When HgBe₂S₂Se (R3m) is calculated with PET-OMAD-S (machine-learned potential), the E_f is -0.60 eV per atom. We ran PET-MAD-S 1.6 (machine-learned potential) on AgAuInBS₄ (I-4) and found that its E_f is -0.40 eV per atom. We ran DFT-PBEsol on Ta₂Ti₂GeSi (P4mm) and found that its E_f is -0.56 eV per atom. When Li₃ReO₄ (I-42m) is calculated with DFT (r2SCAN), the E_f is -1.89 eV per atom. When LaPdGaAl₂ (Imm2) is calculated with DFT (r2SCAN), the E_f is -0.75 eV per atom. We ran hybrid DFT (HSE06) on RhCuAl₆ (Cmmm) (remark: doubtful: it includes the strain energy of another functional's geometry) and found that its E_f is -0.36 eV per atom. When ZrAgZn (P-6m2) is calculated with SevenNet-0 (machine-learned potential), the E_f is -0.15 eV per atom. When RbNaZnS₂ (C2/c) is calculated with PBEsol+D3(BJ) (remark: doubtful: it includes the strain energy of another functional's geometry), the E_f is -1.11 eV per atom. We ran optB88-vdW on MgZn₂S₃ (Cmc2₁) (remark: doubtful: it includes the strain energy of another functional's geometry) and found that its E_f is -1.18 eV per atom. We ran PET-MAD-S 1.6 (machine-learned potential) on MgAu₂ZnSn (P3m1) and found that its E_f is -0.28 eV per atom. When HfRh₂Cu (P4/mmm) is calculated with DFT (r2SCAN), the E_f is -0.69 eV per atom. When WTa₂V₃C₃ (P3m1) is calculated with DFT-PBEsol, the E_f is -0.49 eV per atom. When PdIrGe (P6₃mc) is calculated with DFT (r2SCAN), the E_f is -0.28 eV per atom. We ran PBEsol+D3(BJ) on NaLiH2S2 (C2) (remark: doubtful: it includes the strain energy of another functional's geometry) and found that its E_f is -0.80 eV per atom. We ran PBEsol+D3(BJ) on NaLiCs₂S₂ (C2/m) (remark: doubtful: it includes the strain energy of another functional's geometry) and found that its E_f is -1.09 eV per atom. We ran r²SCAN+D3(BJ) on LaTeF (P-6m2) and found that its E_f is -3.09 eV per atom. We ran DFT (r2SCAN) on Ti₃MoRu₂ (P4/mmm) and found that its E_f is -0.58 eV per atom. When HfAuIn (F-43m) is calculated with PET-OMat-S (machine-learned potential), the E_f is -0.41 eV per atom. When BaSrPb₂Br₈ (P-1) is calculated with DFT (LDA), the E_f is -1.78 eV per atom. When TiIrPtAu (Pmmm) is calculated with LAK (remark: doubtful: it includes the strain energy of another functional's geometry), the E_f is -0.49 eV per atom. We ran vdW-DF3-opt1 on YScCu₂Ga₂ (P-3m1) and found that its E_f is -0.57 eV per atom. When Ti₆Al₂N (Fm-3m) is calculated with DFT-PBEsol, the E_f is -0.69 eV per atom. When SrMg3Cu2 (P6/mmm) is calculated with DFT (r2SCAN), the E_f is -0.03 eV per atom. We ran revTPSS on Ti₂PdTe₃Se₃ (R3) (remark: doubtful: it includes the strain energy of another functional's geometry) and found that its E_f is -0.72 eV per atom. When Y₂Ga (I4/mcm) is calculated with MACE-MPA-0 (machine-learned potential), the E_f is -0.46 eV per atom. When CdSc₂S₄ (P-42m) is calculated with DFT (r2SCAN), the E_f is -1.59 eV per atom. We ran SevenNet-0 (machine-learned potential) on NbCo₂Cu (Fm-3m) and found that its E_f is -0.04 eV per atom. When CuZr3N (Pmmm) is calculated with DFT (r2SCAN), the E_f is -0.71 eV per atom. We ran DFT-PBEsol on BaHfS₃ (Cmmm) and found that its E_f is -1.86 eV per atom. When Pb₆CdSTe₆ (R3m) is calculated with LAK (remark: doubtful: it includes the strain energy of another functional's geometry), the E_f is -0.48 eV per atom. When Pb₅SnS₅Te (P3m1) is calculated with DFT-PBEsol, the E_f is -0.44 eV per atom. We ran MACE-MPA-0 (machine-learned potential) on davemaoite (CaSiO₃) (Pm-3m) and found that its E_f is -2.94 eV per atom. Experiment gives CaSiO3 (α (cyclowollastonite), P-1) a formation enthalpy of -1628.4 kJ/mol (298.15 K).